Calculated properties

According to RPBE on r²SCAN geometries, interstitial vanadium diffusion in molybdenum monocarbide (MoC) (space group P-6m2) (remark: not checked against measurements) has a migration barrier within the (001) plane of 1.63 eV, an upper-bound activation energy for migration in three dimensions of 2.93 eV and a transition-state solution energy of V, highest saddle, vs. elemental bulk V of 7.96 eV.
According to PBEsol on HSE06 geometries, the Sc_Hf–Ta_Hf complex in monoclinic hafnia (space group P2_1/c) (charge -1, spin 1/2, about C1 symmetry, nucleus: Hf with 7 O at 2.04 to 2.24 Å, 3.42 Å from the atom with the most spin) (remark: hardly checked against measurements for such a metal; the isotropic part lacks core polarization) has an isotropic component of the ¹⁷⁷Hf hyperfine tensor of 23.6 MHz and an axial part (A∥ − A_iso)/2 of the ¹⁷⁷Hf hyperfine tensor of -0.44 MHz.
At the ωB97M-V/SMD//B3LYP-D4 level, Si–O bond cleavage by aqueous OH⁻ in the low-k organosilicate cluster model Si(CH3)(OH)2-OSiH3 (microsolvated by 6 extra waters, 1 mol/L etchant, associative route) (remark: this method missed its lab check) shows an electronic energy of the reactant complex relative to the isolated reactants of -83.1 kJ mol⁻¹, a ΔE‡_el (separated reactants → TS1, Si-O bond formation) of -27.4 kJ mol⁻¹, an electronic energy of the intermediate adduct with respect to the isolated reactants of -56.2 kJ mol⁻¹, a relative electronic energy of TS2 (Si-O scission, separated reactants as zero) of -42.5 kJ mol⁻¹ and a ΔEel(separated reactants → product complex) of -83.5 kJ mol⁻¹.
According to RPBE//rev-vdW-DF2, RhCl3* → RhCl2* + Cl* on H-precovered Al/Rh-terminated RhAl(110) (11.9 H/nm²) (simulation cell of 1.01 nm² in the surface plane) (remark: it may split as it lands) has a reaction barrier measured from the adsorbed reactant of 0.43 eV.
According to HSE06 ΔSCF on r²SCAN+rVV10 geometries, a surface Cu atom (bonded to O, and to Cl of the adsorbate; 0.8 Å below the adsorbate-free surface's top heavy atom; one of 2 alike) beside reacted Si2Cl6 (split into Cl4Si2 (on Cu and O) and 2 × Cl (on Cu)) on bare Cu2O (111) substrate (θ = 0.81 nm⁻²) (remark: its lab check passed, but had no case like this; another termination may be more stable; the surface is metastable, as it has a lower form; other products may be lower; less sure for a transition metal in a compound) has a XPS chemical shift of Cu 2p3/2 from the substrate component of 0.04 eV.
At the r²SCAN+rVV10//rev-vdW-DF2 level, CH2CCHCCH(ads) → CHCCHCCH(ads) + H(ads) on the Ir(100) surface (remark: not checked against measurements) shows a ΔE_rxn (species adsorbed separately) of -0.20 eV.
According to r²SCAN-D4/SMD//B3LYP-D4, HCl attack on an InF2(H2O)-OIn(OH)2(H2O) cluster representing In2O3 with In–O bond rupture in aqueous medium (microsolvated by 3 additional H2O, c(preassociated etchant) = 1 mol/L, entering ligand first adds to the metal center) (remark: this method missed its lab check; the metal has fewer neighbors than in many solids, so may react far more easily than its film; the metal may hold too few waters; ωB97M-V's barriers on metals are below measured ones; forms with a further bridge, which can be much lower, were left out) has a maximum Gibbs energy rise from the reactants or any minimum to a later transition state at 25 °C of 34.7 kJ mol⁻¹ and a log₁₀(k_TST/s⁻¹) per bond (25 °C, [preassociated etchant] = 1 M) of 6.7.
At the r2SCAN meta-GGA level, N_B in boron nitride (BN) (space group F-43m) (spin-polarized, total moment 0 μB at charge state +2 and 1 μB at charge state +1) (remark: this method missed its lab check) shows a double donor level (+2/+1) above Ev of 0.82 eV and a double donor level (+2/+1) below Ec of 4.17 eV.
According to binary-encounter-Bethe (BEB) theory on G0W0 levels//ωB97X-D3(BJ), gaseous nPrCHO (name: butanal) (remark: not checked against measurements) has an electron energy at the peak of the ionisation cross section of 79 eV.
At the r²SCAN+rVV10 with HSE06 band edges level, Pd_i in ordered GeSe0.25S0.75 (space group P-1) (ordered alloy) (remark: a lower state may be missing; a charge may not be stable) shows a zero-phonon energy for electron capture at a centre of charge +1 of 1.32 eV, an E_rel (e⁻ capture at q = +1) of 0.36 eV and a photoluminescence linewidth at room temperature for recombination of a conduction-band electron with the defect in charge state +1 of 0.33 eV.
At the r²SCAN+rVV10 level, Ge(100)(2×1)-Cl (one Cl atop each dimer atom) with 3.1 F per nm² substituted for Cl (lateral cell area of 1.28 nm²) shows an avg. Bader partial charge prior to modification, surface Ge binding 1 added F of 0.52 e, a mean atoms-in-molecules (AIM) Bader charge after the modification for surface Ge having 1 added F in its coordination shell of 0.72 e, an average initial length of the Ge–Ge back bonds left unbroken by the modification, for surface Ge atoms that bond to 1 added F of 2.473 Å and a dbb(Ge–Ge), mean over intact back bonds, after modification, surface Ge bonded to 1 added F of 2.472 Å.
According to HSE06 on r²SCAN geometries, an O atom (bonded to 2 In, 1 Ga and 1 Zn at 2.12 to 2.22 Å) in amorphous In-Ga-Zn oxide (In:Ga:Zn = 1:2:1) (defect-free, quenched sample 6) (remark: such values missed their lab check; a learned potential made the glass) has an electric quadrupole coupling constant C_Q of the O-17 nucleus of 4.60 MHz.
According to ωB97M-V//r²SCAN+rVV10, the etch step (*Si)GeF3 → *SiF + GeF2(g) (GeF2 leaving; once the site has reacted with 2 F2; Ge in place of the reacting Si atom) on Si(100)-(2×1), with one F on each dimer atom (1.18 nm² cell) (remark: r2SCAN+rVV10 missed its lab check on desorption) has a reaction energy to the separated products of 0.37 eV.
According to PW6B95-D3(BJ)//ωB97X-D3(BJ), the prereaction complex for gas-phase formation of Sn(OH)4 and CH4 from Sn(CH3)(OH)3 and H2O by protonolysis (total electron spin 0) (remark: not checked against measurements) has an enthalpy minus the summed enthalpies of the isolated reactants, all at 298 K of -37.3 kJ mol⁻¹.
According to DD-PBE0 on HSE06 geometries, a vacancy of O next to a vacancy of O in β-Ga2O3 (space group C2/m) (charge +1, spin 1/2, on the O site with 3 Ga at a mean 1.91 Å and the O site with 3 Ga at a mean 1.87 Å, about C1 symmetry, nucleus: Ga with 2 O at 1.90 to 1.92 Å and 1 Ga at 2.56 Å, with the most spin) (remark: this charge is never the stable one; the isotropic part lacks core polarization) has a ⁶⁹Ga isotropic hyperfine coupling of 309 MHz and a Ga-69 dipolar hyperfine constant A_dip (A∥ = A_iso + 2A_dip) of 67.8 MHz.
According to PBEsol on HSE06 geometries, the Sc_Hf–Ta_Hf complex in ordered Hf0.5Zr0.5O2 (space group Pc) (polar orthorhombic phase, Hf and Zr in alternate (001) planes, charge -1, spin 1/2, about C1 symmetry, nucleus: Zr with 7 O at 2.04 to 2.26 Å, 3.44 Å from the atom with the most spin) (remark: not checked against measurements; the sign means little, as η is near 1) has a quadrupole interaction constant eQV_zz/h for zirconium-91 of -18.8 MHz.
According to r2SCAN meta-GGA, an O atom (bonded to 1 In, 1 Ga and 1 Zn; to 1 In, 1 Ga and 2 Zn without the defect; 2.46 Å from the defect) at an O vacancy holding two H (charge 0; as two H on metals; the missing O was bonded to 2 In and 1 Zn; nearest metals Zn at 2.0 Å, In at 2.1 Å, Zn at 2.9 Å, In at 3.1 Å and Zn at 3.4 Å) in amorphous indium gallium zinc oxide with an atomic ratio of In:Ga:Zn = 2:1:2 (remark: not checked against measurements; a learned potential made the glass; includes a lasting rearrangement of the glass; with the core hole its sign may differ) has an initial-state O 1s core-level shift (CLS) from the mean O binding energy in the defect-free film of -0.14 eV and an initial-state contribution to the O 1s binding energy shift, referenced to the same atom with no defect present of -0.53 eV.
At the rev-vdW-DF2//r²SCAN+rVV10 level, the etch step (*N)2(*NH)SiF + HF(g) + HF(g) → (*N)(*NH)SiF2 + *NH + HF(g) (HF breaking the Si-N back bond (to *N), with a second HF as the proton's relay) on β-Si3N4(0001) with a mixed termination of 6.0 NH and 6.0 F per nm² (periodic slab with a lateral area of 1.50 nm²) (remark: not checked against measurements; a better way to the gas may need less; the product has a lower form) shows a desorption energy of the gas-phase product of 0.28 eV.
According to LAK on r²SCAN geometries, an O atom (bonded to 3 In and 1 Zn; 2.64 Å from the defect) at an O vacancy holding two H (charge 0; as two H on metals; the missing O was bonded to 2 In and 2 Zn; nearest metals Zn at 2.1 Å, In at 2.3 Å, In at 2.5 Å, In at 3.0 Å and Zn at 3.3 Å) in amorphous In-Zn-O with In:Zn = 2:1 (remark: such values missed their lab check; a learned potential made the glass; includes a lasting rearrangement of the glass) has an electric quadrupole coupling constant C_Q of the O-17 nucleus of 3.50 MHz.
At the harmonic transition-state theory on r²SCAN+rVV10//rev-vdW-DF2 level, the reaction Ti(CH3)2(Cp)* → Ti(CH3)(Cp)* + CH3* on Si-terminated TiSi(210) (axes b < c < a) (remark: the same calculation in rev-vdW-DF2 missed its lab check on barriers) shows a 200 °C forward rate constant, log10(k/s⁻¹) of 6.6, a 300 °C forward rate constant, log10(k/s⁻¹) of 7.7, a 400 °C forward rate constant, log10(k/s⁻¹) of 8.5 and a log10 of the backward rate constant in site⁻¹ s⁻¹ at 300 °C and unit coverages of 5.8.
According to r2SCAN meta-GGA, boron arsenide (BAs) (space group F-43m) (tensile loading in the [210] direction, uniaxial stress state) has an E_strain at tensile strain ε = 15% of 223.6 meV per atom, an E_strain at tensile strain ε = 17.5% of 289.7 meV per atom, an E_strain at tensile strain ε = 20% of 359.4 meV per atom, an E_strain at tensile strain ε = 22.5% of 431.2 meV per atom, an E_strain at tensile strain ε = 25% of 503.0 meV per atom and an E_strain at tensile strain ε = 27.5% of 573.2 meV per atom.
At the r²SCAN + T-matrix and Boltzmann transport level, B_Se in zinc-blende ZnSe (defect conc. 1E20/cm3, q = -1, 2 unpaired e⁻, excl. free-carrier scattering) (remark: this method missed its lab check on dopants that give free carriers; the defect's scattering is probably a little low; leaves out scattering by the defect's spin or reorientation) shows a LTC at room temperature with the defect modelled solely by changes in interatomic force constants of 14.6 W m⁻¹ K⁻¹.
At the r2SCAN meta-GGA level, a Zn atom (bonded to 4 O; 3.71 Å from the defect) at an O vacancy holding one H (charge -1; as H on metal; the missing O was bonded to 2 Ga and 1 Zn; nearest metals Ga at 1.4 Å, Ga at 1.6 Å, Zn at 1.7 Å, Zn at 3.2 Å and Zn at 3.3 Å) in amorphous Ga-Zn-O with Ga:Zn = 1:5 (remark: not checked against measurements; a learned potential made the glass; it may ionize in a larger cell; metals trap two of the electrons, and in HSE06 such forms are almost never as stable as charge +1; without the cell's charged background, about 0.2 eV higher per unit of positive charge; with the core hole its sign may differ) shows an initial-state Zn 1s core-level shift (CLS) from the mean Zn binding energy in the defect-free film of -0.33 eV and an initial-state contribution to the Zn 1s binding energy shift, referenced to the same atom with no defect present of -0.08 eV.
At the r2SCAN meta-GGA level, the C_As–Si_Ga complex in ZB gallium arsenide (charge 0, C3v symmetry, local vibrational mode: the highest of 4, shared by the defect's C and Si) shows a ²⁸Si→³⁰Si isotope shift of the harmonic frequency for the defect's Si atom of -3.7 cm^-1 and a harmonic vibrational frequency shift on substituting ¹³C for the defect's ¹²C of -20.5 cm^-1.
According to HSE06-D3(BJ)//r²SCAN+rVV10 with a ωB97M-V cluster correction, the reaction O-WCl4* + BH3 → O-WHCl3* + BH2Cl (ligand swap with a co-reactant; following O-H* + WCl5 → O-WCl4* + HCl; the grafted W is bonded to one O and one OH of the surface) on α-cristobalite SiO2(101) with 4.9 single Si-OH groups per nm² (1.63 nm² slab cell) (remark: not checked against measurements) has an adsorption energy before reaction (negative if bound) of -0.89 eV, a net reaction energy including product desorption, from separated reactants to separated products of -0.01 eV, a reaction energy to the adsorbed product state, referenced to the separated reactants, before desorption of -0.84 eV and a desorption energy of the gaseous product of 0.83 eV.
At the ωB97M-V//ωB97X-D3(BJ) level, the gas-phase dissociative ionization e⁻ + Co(NH2)(iPr-amd) → Co(iPr-amd) + NH2⁺ + 2 e⁻ (iPr-amd: N,N'-diisopropylacetamidinato) (remark: not checked against measurements) shows a 0 K thermochemical threshold energy of 14.76 eV.
At the ωB97M-V//ωB97X-D3(BJ) level, the gas-phase ligand exchange WH2Cl3 + SiH4 → WH3Cl2 + SiH3Cl (remark: not checked against measurements; a structure keeps a stray imaginary mode; strong spin-orbit coupling is left out) shows a reaction enthalpy ΔHr (298 K) of 14.9 kJ mol⁻¹, a ΔG of reaction at 100 °C and 1 bar of 12.7 kJ mol⁻¹, a ΔG of reaction at 200 °C and 1 bar of 11.5 kJ mol⁻¹, a ΔG of reaction at 300 °C and 1 bar of 10.2 kJ mol⁻¹ and a ΔG of reaction at 400 °C and 1 bar of 8.8 kJ mol⁻¹.
At the r2SCAN meta-GGA level, a Zn atom (bonded to 4 O at 1.92 to 2.05 Å) in melt-quenched amorphous InGaZnO4 (quench rate 3 K/ps) (melt-quench model no. 6, without defects) (remark: such values missed their lab check; a learned potential made the glass) shows a ⁶⁷Zn quadrupole coupling C_Q (eQV_zz/h) of 36.0 MHz and an EFG asymmetry parameter η of 0.40.
According to rev-vdW-DF2 + harmonic transition-state theory, hydrogen ingress at the (111) face of molybdenum (weakest-bound H adatom, 9.7/nm² coverage (5 per cell), rest still adsorbed on the surface, transfer from the most stable surface site to the most stable site at most 2.15 Å deep, no tunneling correction) (remark: not checked against measurements) has a rate constant at 200 °C expressed as log₁₀(k/s⁻¹) of -0.2, a rate constant at 300 °C expressed as log₁₀(k/s⁻¹) of 2.1 and a rate constant at 400 °C expressed as log₁₀(k/s⁻¹) of 3.7.
At the r²SCAN ΔSCF on r²SCAN+rVV10 geometries level, a surface Zn atom (bonded to 3 O, and to Cl of the adsorbate; 1.3 Å below the adsorbate-free surface's top heavy atom; one of 2 alike) beside reacted AlCl3 (split into AlCl2 (on O and Zn) and Cl (on Zn)) on (0001) face of wurtzite-structure ZnO after hydroxylation, carrying 5.6 OH bridges per nm² (θ = 0.92 nm⁻²) (remark: its lab check passed, but had no case like this; the slab has an unscreened polarization field; the slab's own field lowers the top's lines by roughly 0.2 eV against the substrate's; other products may be lower) shows a XPS chemical shift of Zn 2p3/2 from the substrate component of 0.43 eV and a Zn 2p3/2 XPS shift due to initial-state effects, measured from the substrate's own peak of 0.34 eV.
At the PBEsol on r²SCAN geometries level, K on Al's site in NbAl3 (space group I4/mmm) (the lowest of the inequivalent sites, rich limits set by the pure elements or spontaneous vacancies, ignoring other compounds) (remark: not checked against measurements) shows a solution energy of K under Nb-rich conditions, relative to bulk K of 4.62 eV and a solution energy of K under Al-rich conditions, relative to bulk K of 5.19 eV.
According to B2GP-PLYP-D3(BJ)//ωB97X-D3(BJ), the gas-phase ion-pair formation e⁻ + AsMe2(SiMe3) → AsMe2⁻ + SiMe3⁺ + e⁻ (remark: not checked against measurements) has a 0 K thermochemical threshold energy of 8.40 eV.